Calculated properties

Within r2SCAN with HSE06 band edges, Rh at the Li position in ferroelectric LiO3Ta (remark: a further charge may be stable; the carriers may be the host's own; a charge may not be stable) is found to have a highest stable charge q of 5 e.